With WC, we obtain for a 2D form of CdO6Sn5 (strained -0.8% along both in-plane axes) a calculated band gap Eg of 1.5 eV.
Calculations on monoclinic PtSi4Ti2Zr in Pm, #6 (-0.8% (001) biaxial strain) with AM05 yield a calculated band gap Eg of 0.0 eV.
Calculations on hexagonal C2SeSnTa4 in P-6m2, #187 with hybrid DFT (HSE06) yield a calculated band gap Eg of 0.0 eV.
Calculations on cubic Cl6KV in F-43m, #216 with RS-DDH yield a calculated band gap Eg of 2.8 eV.
Calculations on La4NiPt3Sn2 in Cm (+2% biaxial strain in the (010) plane) with DFT (r2SCAN) yield a calculated band gap Eg of 0.0 eV.
With DFT (r2SCAN), we obtain for tetragonal Ag8V in I4/mmm, #139 (antiferromagnetic order between adjacent (101) planes) a calculated band gap Eg of 0.0 eV.
With hybrid DFT (HSE06), we obtain for tetragonal AlGa3In4Sb8 in P-4m2, #115 a calculated band gap Eg of 0.5 eV.
With DFT (PBEsol), we obtain for Ba4SnGe3O12 in P1 (-1% biaxial strain in the (001) plane) a calculated band gap Eg of 2.9 eV.